Compound & Symmetry & Case & Functional & Remark & Result & lab value \\
\hline
InGaCuO$_4$ (indium gallium copper oxide) & R3m, rhombohedral & - & PBE & - & softest optical mode frequency at q = 0 (negative if unstable) 90.02 cm⁻¹ & - \\
chalcopyrite copper gallium diselenide & I$\bar{4}$2d, tetragonal & - & r2SCAN & - & softest optical mode frequency at q = 0 (negative if unstable) 65.43 cm⁻¹ & - \\
K$_2$LiFeH$_6$ (potassium lithium iron hydride) & P4/mmm, tetragonal & - & PET-OMat-S (machine-learned potential) & - & softest optical mode frequency at q = 0 (negative if unstable) 114.2 cm⁻¹ & - \\
Co3Au5 & P4mm & - & EAM (force field) & - & softest optical mode frequency at q = 0 (negative if unstable) 40.69 cm⁻¹ & - \\
Sc6ZnInC2 & P4/mmm & - & MACE-MPA-0 (machine-learned potential) & - & softest optical mode frequency at q = 0 (negative if unstable) 97.93 cm⁻¹ & - \\
L12 PtNi3 & Pm-3m & - & LDA & - & softest optical mode frequency at q = 0 (negative if unstable) 162.8 cm⁻¹ & - \\
TaSi2CGe2 & Cm & - & PET-OMAD-S (machine-learned potential) & - & softest optical mode frequency at q = 0 (negative if unstable) 62.54 cm⁻¹ & - \\
Sc$_3$AlSi (scandium aluminum silicide) & Pm$\bar{3}$m, cubic & - & PBE & - & softest optical mode frequency at q = 0 (negative if unstable) 54.00 cm⁻¹ & - \\
1T-TiSe2 & P-3m1 & -1.6% biaxial strain in the (0001) plane & LDA & - & softest optical mode frequency at q = 0 (negative if unstable) 142.8 cm⁻¹ & - \\
HfSiO4 & P-6m2 & -2% biaxial strain in the (10-10) plane & PBEsol & - & softest optical mode frequency at q = 0 (negative if unstable) -79.40 cm⁻¹; ⟨ε$_∞$⟩ 2.266; n$_∞$ (orientational average) 1.506 & unstrained HfSiO4 (phase not stated): electronic permittivity = 3.8 \\
L12 Pt$_3$Fe & Pm$\bar{3}$m, cubic & - & PBE & not the ground state & softest optical mode frequency at q = 0 (negative if unstable) 103.8 cm⁻¹ & - \\
intermetallic Fe$_5$Co$_4$Pt & P4/mmm, tetragonal & - & SevenNet-l3i5 (machine-learned potential) & - & softest optical mode frequency at q = 0 (negative if unstable) 61.49 cm⁻¹ & - \\
HfTiN$_2$ (hafnium titanium nitride) & P4/mmm, tetragonal & at 2 GPa & PBEsol & - & softest optical mode frequency at q = 0 (negative if unstable) 209.2 cm⁻¹ & - \\
Zn$_2$GaSc$_3$O$_8$ (zinc gallium scandium oxide) & R$\bar{3}$m, rhombohedral & on the lattice of Zn2GaAl3O8 & PBEsol & - & softest optical mode frequency at q = 0 (negative if unstable) -65.87 cm⁻¹; ⟨ε$_∞$⟩ 4.473; n$_∞$ (orientational average) 2.115; linear birefringence (e-ray index minus o-ray index) -0.001 & - \\
CdMg$_2$As$_2$ (cadmium magnesium arsenide) & P$\bar{3}$m1, trigonal & - & MACE-MPA-0+D3(BJ) (machine-learned potential) & - & softest optical mode frequency at q = 0 (negative if unstable) 58.50 cm⁻¹ & - \\
WGeSi & I4mm, tetragonal & +0.75% biaxial strain in the (001) plane & PBE & - & softest optical mode frequency at q = 0 (negative if unstable) 171.5 cm⁻¹ & - \\
Be & P63/mmc & -0.8% biaxial strain in the (0001) plane & PBEsol & - & softest optical mode frequency at q = 0 (negative if unstable) 476.0 cm⁻¹ & - \\
omega-Ta & P6/mmm & - & r2SCAN & - & softest optical mode frequency at q = 0 (negative if unstable) -100.9 cm⁻¹ & - \\
BSb (boron antimonide) & - & atomically thin sheet & PBEsol & - & softest optical mode frequency at q = 0 (negative if unstable) 107.9 cm⁻¹ & - \\
chalcopyrite zinc silicon arsenide & - & -3% biaxial strain in the (001) plane & PBEsol & - & softest optical mode frequency at q = 0 (negative if unstable) 68.09 cm⁻¹ & - \\
Mg2HfSiO6 & R3 & - & MACE-MPA-0 (machine-learned potential) & - & softest optical mode frequency at q = 0 (negative if unstable) 167.0 cm⁻¹ & - \\
ZnCd$_2$S$_2$Se & I$\bar{4}$m2, tetragonal & -0.5% biaxial strain in the (001) plane & PBEsol & - & softest optical mode frequency at q = 0 (negative if unstable) 40.13 cm⁻¹ & - \\
MgO (magnesium oxide) & - & +3% biaxial strain in the (001) plane & PBEsol & - & softest optical mode frequency at q = 0 (negative if unstable) 299.4 cm⁻¹; ⟨ε$_∞$⟩ 3.221; n$_∞$ (orientational average) 1.795; linear birefringence (e-ray index minus o-ray index) -0.034 & unstrained MgO (Fm-3m): electronic permittivity = 3 (square of refractive index); unstrained MgO (periclase, Fm-3m): refractive index = 1.735 (at 589 nm) \\
rutile tin dioxide & - & - & r2SCAN & - & softest optical mode frequency at q = 0 (negative if unstable) 118.3 cm⁻¹ & - \\
delta-WN & P-6m2 & +3% biaxial strain in the (0001) plane & PET-MAD-S 1.6 (machine-learned potential) & - & softest optical mode frequency at q = 0 (negative if unstable) 369.1 cm⁻¹ & - \\
BaCaSn2O6 & Fm-3m & - & MACE-MPA-0 (machine-learned potential) & - & softest optical mode frequency at q = 0 (negative if unstable) -194.0 cm⁻¹ & - \\
Ni2GaAl & Fm-3m & - & PET-OMat-S (machine-learned potential) & - & softest optical mode frequency at q = 0 (negative if unstable) 151.6 cm⁻¹ & - \\
Sr$_2$MnVO$_6$ (strontium manganese vanadium oxide) & P4/mmm, tetragonal & - & SevenNet-l3i5 (machine-learned potential) & - & softest optical mode frequency at q = 0 (negative if unstable) -296.6 cm⁻¹ & - \\
beta-magnesium chloride & P$\bar{3}$m1, trigonal & - & PBE+D3(BJ) & - & softest optical mode frequency at q = 0 (negative if unstable) 159.2 cm⁻¹; ⟨ε$_∞$⟩ 2.876; n$_∞$ (orientational average) 1.696; linear birefringence (e-ray index minus o-ray index) -0.074 & MgCl2 (chloromagnesite): refractive index = 1.675 (at 589 nm, single value) \\
NaLiTa$_2$O$_6$ (sodium lithium tantalum oxide) & Cmmm, orthorhombic & - & MACE-MPA-0 (machine-learned potential) & - & softest optical mode frequency at q = 0 (negative if unstable) -228.1 cm⁻¹ & - \\
In$_2$Pt$_{10}$CS & Pmmm, orthorhombic & - & SevenNet-l3i5 (machine-learned potential) & - & softest optical mode frequency at q = 0 (negative if unstable) -253.3 cm⁻¹ & - \\
SiC (silicon carbide) & Pmma, orthorhombic & - & PBE & - & softest optical mode frequency at q = 0 (negative if unstable) 271.8 cm⁻¹ & - \\